hexagonal CSi (space group P6_3mc, No. 186), 6H polytype, pure shear stress on the (10-10) plane in the [-12-10] direction; RPBE (remark: not checked against measurements); γ_eng at τ_peak: 28 %
HfO2/SiO2 on s-Si0.75Ge0.25(001) (pseudomorphic to Si), O atom (bonded to 2 Si at 1.66 Å with an angle of 165°; 3.2 Å from the defect's centre; 2.8 Å into the amorphous SiO2 from the SiO2/HfO2 interface nearest the channel's lower face) at a Si dangling bond (backed by two Ge and one Si) with added F (charge 0; at the Si0.75Ge0.25/SiO2 interface at the channel's lower face) in a stack; r2SCAN ΔSCF on HSE06 geometries (remark: atoms' shifts narrowly missed their lab check; one small model of the interface; the alloy is an ordered stand-in); XPS binding-energy shift of O 1s from the same atom's defect-free value: -0.04 eV
orthorhombic SiTi(001) slab (space group Pnma, No. 62), FeB type, b < c < a, 20.0 Å slab relaxed in a 1×1 surface cell, cleaved between planes 1.28 Å apart, Ti-terminated on both sides, Ti atom 0.10 Å beneath the outermost atom; DFT (r2SCAN); vertical shift from the bulk lattice site (positive towards the vacuum): -0.17 angstrom; in-plane shift Δr_∥ from the bulk lattice site: 0.24 angstrom; QTAIM atomic charge: 1.18 e; d_min(Ti-Si): 2.479 angstrom
CdTe (F-43m) with Al replacing 6.25% of the Cd atoms (9.0×10²⁰ cm⁻³), neutral dopants in a periodic supercell, lattice constants fixed at the undoped r2SCAN+rVV10 values, without SOC; HSE06 on r2SCAN geometries (remark: not checked against measurements); Fermi-surface band velocity as a fraction of the undoped band's, corrected for folding by the dopant superlattice: 1; unfolded spectral weight at the Fermi wave vector k_F: 88 %; proportion of the band's wavefunction weight on Al sites at E = E_F: 7.7 %; site-projected band weight at the Fermi surface (replaced atom, before doping): 3.4 %
amorphous Ta2O5 with 4.7 OH per nm², reaction O-H* + O-TaCl4* → (O)2TaCl3* + HCl (later ligand exchange; following O-H* + TaCl5 → O-TaCl4* + HCl; the grafted Ta is bonded to one O of the surface; one surface proton has also moved), 1.27 nm² cell; HSE06-D3(BJ)//r2SCAN+rVV10 (remark: not checked against measurements; includes a rearrangement after desorption; may be largely strain; one patch of a glass that a learned potential made); E_des (product): -0.09 eV
a-InGaZnO4 obtained at a quenching rate of 3 K ps⁻¹, In atom (neighbours O at 2.13, 2.16, 2.18 and 2.19 Å; H at 1.78 Å; nearest metal Zn at 3.13 Å; 1.78 Å from the defect) at interstitial H (charge -1; as H on metal; nearest metals In at 1.8 Å, Zn at 2.5 Å, Ga at 2.9 Å, In at 3.1 Å and Ga at 3.1 Å); HSE06 on r2SCAN geometries (remark: such values missed their lab check, which had only other elements; a learned potential made the glass; usually not the lowest form at this charge; includes a lasting rearrangement of the glass; the sign means little, as η is near 1); C_Q (e²qQ/h) of ¹¹⁵In: 407 MHz; EFG tensor asymmetry: 0.94
dissociation of adsorbed AlHI2 into AlI2* and H* on Al-terminated Ni2Al3(10-11); r2SCAN+rVV10//rev-vdW-DF2 (remark: this method puts whole depositions too far uphill); energy of reaction with all species adsorbed separately: 0.25 eV
α-cristobalite SiO2(101) terminated by 4.9 non-geminal single silanol groups per nm², reaction O-Mn(iPr-amd)* + NH3 → O-Mn(NH2)* + HiPr-amd (co-reactant's ligand exchange; following O-H* + Mn(iPr-amd)2 → O-Mn(iPr-amd)* + HiPr-amd; the grafted Mn is bonded to one O and one OH of the surface; iPr-amd = N,N'-diisopropylacetamidinato), cell cross-section 1.63 nm² parallel to the surface; transition-state theory on HSE06-D3(BJ)//r2SCAN+rVV10 (remark: r2SCAN+rVV10 missed its lab check on barriers; a barrierless path may exist); log10(k/s⁻¹) from the adsorbed state at 400 °C: 6.1
hexagonal NTa (space group P-62m, No. 189), iron diffusion by exchange with a vacancy, replacing tantalum, with a tantalum-site vacancy as its partner; RPBE on r2SCAN geometries (remark: not checked against measurements; may not be converged with the cell's size); E_b(solute–vacancy), with E_b > 0 for attraction: -0.22 eV
tetragonal P42/nmc HfO2 with Ga and V substituting 9.38% and 9.38% of the cations, respectively, fully relaxed Hf26Ga3V3O64 supercell, one special quasi-random structure; DFT-LDA (remark: the same calculation in r2SCAN+rVV10 missed its lab check; the tetragonal cell is distorted, and is tetragonal only on average); average low-frequency dielectric constant at constant strain: 30.4; lowest principal low-frequency permittivity at constant strain, electronic plus ionic: 18.8; intermediate principal component of the static permittivity tensor (clamped): 30.3; largest principal low-frequency dielectric constant, clamped (fixed strain): 42.0
amorphous Ga-Zn mixed oxide with a molar Ga-to-Zn ratio of 1:2, O atom (neighbours Ga at 1.84 Å (which has 4 O), Zn at 1.89 Å (4 O), Ga at 1.90 Å (4 O); 2.04 Å from the defect) at an O vacancy (charge +2; the missing O was bonded to 1 Ga and 2 Zn; nearest metals Zn at 1.9 Å, Ga at 2.2 Å, Zn at 2.6 Å, Ga at 3.2 Å and Ga at 3.9 Å), spectral broadening 1 eV, measured ZnO peak used as the energy calibration standard; LAK with a full core hole on r2SCAN geometries (remark: not checked against measurements; a learned potential made the glass; includes a lasting rearrangement of the glass); O K-edge absorption cross section at the 1st of 3 peaks: 1.12 Mb; O K-edge absorption cross section at the 2nd of 3 peaks: 0.38 Mb; O K-edge XAS peak height (absolute cross section, 3rd of 3 peaks): 0.39 Mb
W at the Σ11 (332) symmetric tilt boundary about [1-10] in fcc Cu, substitutional at Cu site, 0.83 solute atoms/nm²; r2SCAN + Landauer transport (remark: this method missed its lab check on pure metals' clean boundaries; may not be converged); Δγ_GB (specific resistance change from the clean GB): 0.218 fΩ m²; areal resistance: 0.401 fΩ m²; mean probability of electron backscattering at the interface: 31.0 %; conductance per area from the Landauer formula: 0.7735 ×10¹⁵ S/m²
monoclinic HfO2(-111), starting from the bare surface, with 2 Br put in place of O at 3.1 per nm², recoil ejection of HfBr from the surface, E_kick = 27.44 eV away from the surface along its normal, on HfBr as a whole incl. bridging ligands, single run, 4 Hf-O, 1 Hf-Br and 1 Br-Hf anchoring bonds, Hf 2.50 Å below the topmost atom, 1.31 nm² cell, 0 K, fragment tracked as kicked atoms with attached ligands, dissociated ones removed; r2SCAN molecular dynamics; E_kin,n of the outgoing fragment at 13.03 fs: 25.19 eV; E_kin,n of the outgoing fragment at 23.35 fs: 22.37 eV; E_kin,n of the outgoing fragment at 36.22 fs: 19.23 eV; E_kin,n of the outgoing fragment at 49.63 fs: 16.31 eV; E_kin,n of the outgoing fragment at 65.52 fs: 12.99 eV; E_kin,n of the outgoing fragment at 81.68 fs: 10.48 eV
amorphous mixed oxide of indium, gallium and zinc in the atomic proportions 3:1:1, Ga atom (bonded to 6 O; to 5 O without the defect; 2.40 Å from the defect) at interstitial H (charge +1; as a hydroxyl; nearest metals Ga at 2.4 Å, Zn at 2.4 Å, Zn at 2.7 Å, In at 3.0 Å and In at 3.2 Å); DFT (r2SCAN) (remark: not checked against measurements; a learned potential made the glass; without the cell's charged background, about 0.2 eV higher per unit of positive charge; with the core hole its sign may differ); Ga 1s binding energy shift without final-state effects, relative to the Ga average in the defect-free film: 0.30 eV; initial-state gallium 1s core-electron binding energy minus that of the same atom without the defect: 0.28 eV
adsorbed Pd monomer at a type-B step (triangular microfacet) on Hf(0001); transition-state theory on r2SCAN+rVV10 with PBEsol's prefactor (remark: this method missed its lab check on barriers; the slab's magnetism may be an artefact); jump rate per path parallel to the step at its foot, 25 °C: 2.3e+09 s⁻¹; jump rate per path parallel to the step at its foot, 100 °C: 8e+09 s⁻¹; jump rate per path parallel to the step at its foot, 250 °C: 3.3e+10 s⁻¹
the reaction MoO(OH)* + H* → MoO* + H2O* on Si-terminated hexagonal MoSi2(10-11); RPBE//rev-vdW-DF2 (remark: the saddle is only one stage's, and another may be higher; the barrier may be far too high, as the path may not begin at the reactant's lowest pose; DFT didn't follow the whole path); reaction barrier referenced to the separately adsorbed reactants: 1.91 eV